First-principles data

Calculations on Zn4Al3 (P63/m) with HSE06 yield a density of states within about 0.4 eV of the Fermi level of 0.301 states/eV per atom.
With PBEsol+DMFT, we obtain for neutral Cu_Fe in AgCuFe2O4 (P-6m2) (32-atom host supercell) a largest lasting moment of a d shell in the paramagnet of 4.723 μB and a largest instantaneous moment of a d shell of 4.750 μB.
Calculations on Sr2RhGa6 (P-3m1) with TM yield a calculated band gap of 0.00 eV.
Calculations on the BaScIrO6(11-20) surface (P312) (5.3 Å thin film) with HSE06 (remark: doubtful: this k-mesh is coarse for a metal) yield an ionization potential of 7.16 eV.
With PET-OMat-S (machine-learned potential), we obtain for neutral v_Pt in PtPd3Ga4 (R3) (relative to the pure elements, supercell of 32 atoms) a formation energy of 1.75 eV.
Calculations on neutral Te_S (site 1 of 4) in HfSnS2Te2 (P3m1) (relative to the pure elements, supercell of 36 atoms) with rVV10 yield a formation energy of 1.25 eV.
With MACE-MPA-0 (machine-learned potential), we obtain for HfTaNb2Ni4Si8 (I4mm) a formation energy of -0.59 eV/atom.
With PBEsol, we obtain for the Sr2CuP2O8(001) surface (C2/m) (12.6 Å thin film) (remark: not the ground state) a surface energy of 0.38 J/m2.
With HSE06, we obtain for the Sc3Pt2Ag3(10-10) surface (P-62m) (12.5 Å thin film) a density of states within about 0.2 eV of the Fermi level of 0.479 states/eV per atom.
Calculations on K substituting for Ba (next to 3 Ba, 12 Mg and 1 Sr) in Ba3SrMg8 (P3m1) (1 in 9) with r²SCAN+SOC (remark: doubtful: it includes the strain energy of another functional's geometry) yield a substitution energy of 0.74 eV.
With PBEsol, we obtain for Cs2MgPbAs2 (P-4m2) a density of states within about 0.4 eV of the Fermi level of 0.217 states/eV per atom.
Calculations on neutral v_O in a sheet of H3OBr (35-atom host supercell) with HSE06 yield a height between the outermost atoms of 1.033 Å, a mean outward shift of the defect site's first shell of neighbours of -0.236 Å and a largest shift of a host atom of 0.574 Å.